DFT results

* S on Si sites of the (113) twin boundary in the C54 polymorph of TiSi$_2$, areal solute density 2.79 atoms/nm², lattice parameters ordered a < b < c: LAK + Landauer transport (remark: the same calculation in r2SCAN missed its lab check on pure metals' clean boundaries; the solute changed the boundary's structure; may not be converged) segregation-induced change in GB specific resistance 0.47 fΩ m², RA 2.14 fΩ m², mean reflection coefficient for electrons 56.3 %, Landauer–Büttiker conductance per unit area 0.2637 ×10¹⁵ S/m²
* H solute at the (11-21)[1-100] STGB in hcp Ru, interstitial, 2.39 solute atoms/nm²: r²SCAN + Landauer transport (remark: this method missed its lab check on pure metals' clean boundaries; the solute hardly binds there; the solute's site lies off the boundary plane) segregation-induced change in GB specific resistance 0.026 fΩ m², RA 0.422 fΩ m², mean reflection coefficient for electrons 39.8 %, Landauer–Büttiker conductance per unit area 0.9442 ×10¹⁵ S/m²
* interstitial N at the Σ3 (111)[1-10] STGB in CsCl-structured NiAl, solute coverage 7.04 atoms/nm²: LAK + Landauer transport (remark: the same calculation in r2SCAN missed its lab check on pure metals' clean boundaries; may not be converged) segregation-induced change in GB specific resistance 0.322 fΩ m², RA 1.04 fΩ m², mean reflection coefficient for electrons 52.8 %, Landauer–Büttiker conductance per unit area 0.5083 ×10¹⁵ S/m²
* Ag at the Σ11 (113)[1-10] symmetric tilt grain boundary in fcc Cu, sitting substitutionally on Cu positions, solute excess counted as 4.72 solute atoms per nm²: r²SCAN + Landauer transport (remark: this method missed its lab check on pure metals' clean boundaries; may not be converged) segregation-induced change in GB specific resistance 0.0199 fΩ m², RA 0.0849 fΩ m², mean reflection coefficient for electrons 8.78 %, Landauer–Büttiker conductance per unit area 1.035 ×10¹⁵ S/m²
* Mo solute at the Ir Σ5(210)[001] STGB (fcc), sitting substitutionally on Ir positions, solute excess counted as 1.21 solute atoms per nm²: LAK + Landauer transport (remark: the same calculation in r2SCAN missed its lab check on pure metals' clean boundaries; may not be converged) segregation-induced change in GB specific resistance 0.073 fΩ m², RA 0.558 fΩ m², mean reflection coefficient for electrons 53.0 %, Landauer–Büttiker conductance per unit area 0.9501 ×10¹⁵ S/m²
* S substituting for Si at the (112)[1-10] symmetric tilt grain boundary in C11b MoSi2, 4.89 solute atoms per nm²: r²SCAN + Landauer transport (remark: this method missed its lab check on pure metals' clean boundaries; may not be converged; sensitive to the cell, as the crystal has few channels) segregation-induced change in GB specific resistance -3.5 fΩ m², RA 11.4 fΩ m², mean reflection coefficient for electrons 59.7 %, Landauer–Büttiker conductance per unit area 0.05243 ×10¹⁵ S/m²
* interstitial B at the Σ9 (221)[1-10] symmetric tilt grain boundary in fluorite CoSi2, solute coverage 2.36 atoms/nm²: PBEsol + Landauer transport (remark: the same calculation in r2SCAN missed its lab check on pure metals' clean boundaries; the solute changed the boundary's structure; may not be converged) segregation-induced change in GB specific resistance 0.060 fΩ m², RA 1.95 fΩ m², mean reflection coefficient for electrons 61.6 %, Landauer–Büttiker conductance per unit area 0.3150 ×10¹⁵ S/m²
* Si substituting for Ru at the Σ5 (310)[001] symmetric tilt grain boundary in CsCl-type RuAl, 3.55 solute atoms per nm²: LAK + Landauer transport (remark: the same calculation in r2SCAN missed its lab check on pure metals' clean boundaries; may not be converged) segregation-induced change in GB specific resistance -0.070 fΩ m², RA 2.50 fΩ m², mean reflection coefficient for electrons 76.5 %, Landauer–Büttiker conductance per unit area 0.3063 ×10¹⁵ S/m²
* asymmetric Σ23 high-angle grain boundary of bcc Mo, (5 -14 3)/(-5 -13 6), 40.5°, hosting an O interstitial, site 17 of 86, sorted from most to least stable with an ML potential, 0.66 solute atoms nm⁻²: r²SCAN + Landauer transport (remark: this method missed its lab check on pure metals' clean boundaries) segregation-induced change in GB specific resistance 0.047 fΩ m², RA 0.975 fΩ m², average electron reflection coefficient, incident from the (5 -14 3) grain 54.6 %, average electron reflection coefficient, incident from the (-5 -13 6) grain 53.9 %, Landauer–Büttiker conductance per unit area 0.5569 ×10¹⁵ S/m²
* F at the Σ11 (113)[1-10] symmetric tilt grain boundary in fcc Rh, sitting substitutionally on Rh positions, solute excess counted as 1.19 solute atoms per nm²: r²SCAN + Landauer transport (remark: this method missed its lab check on pure metals' clean boundaries; may not be converged) segregation-induced change in GB specific resistance 0.054 fΩ m², RA 0.248 fΩ m², mean reflection coefficient for electrons 36.9 %, Landauer–Büttiker conductance per unit area 1.489 ×10¹⁵ S/m²
* C incorporated interstitially at a (011) twin boundary (TB) in MnP-type NiSi, solute coverage 1.51 atoms/nm²: PBEsol + Landauer transport (remark: the same calculation in r2SCAN missed its lab check on pure metals' clean boundaries; may not be converged) segregation-induced change in GB specific resistance -0.17 fΩ m², RA 1.61 fΩ m², mean reflection coefficient for electrons 47.9 %, Landauer–Büttiker conductance per unit area 0.2971 ×10¹⁵ S/m²
* substitutional Ru on Al sites at the θ-CuAl$_2$ (101)[010] symmetric tilt boundary, solute coverage 4.34 atoms/nm²: LAK + Landauer transport (remark: the same calculation in r2SCAN missed its lab check on pure metals' clean boundaries; a lower structure of the clean boundary exists; may not be converged) segregation-induced change in GB specific resistance 0.693 fΩ m², RA 1.37 fΩ m², mean reflection coefficient for electrons 56.7 %, Landauer–Büttiker conductance per unit area 0.4140 ×10¹⁵ S/m²
* C solute occupying an interstitial site at a Σ75 (3 -4 0)/(2 -11 10) asymmetric boundary in bcc W, θ = 52.2°, site 43 of 135, sorted from most to least stable with an ML potential, 0.66 solute atoms nm⁻²: r²SCAN + Landauer transport (remark: this method missed its lab check on pure metals' clean boundaries) segregation-induced change in GB specific resistance 0.040 fΩ m², RA 1.66 fΩ m², average electron reflection coefficient, incident from the (3 -4 0) grain 57.3 %, average electron reflection coefficient, incident from the (2 -11 10) grain 57.8 %, Landauer–Büttiker conductance per unit area 0.3463 ×10¹⁵ S/m²
* Ti_Sc substitution at the Σ5 (210)[001] STGB in Cu3Au-type Al$_3$Sc, solute coverage 0.89 atoms/nm²: LAK + Landauer transport (remark: the same calculation in r2SCAN missed its lab check on pure metals' clean boundaries; may not be converged) segregation-induced change in GB specific resistance 0.010 fΩ m², RA 1.57 fΩ m², mean reflection coefficient for electrons 47.4 %, Landauer–Büttiker conductance per unit area 0.3020 ×10¹⁵ S/m²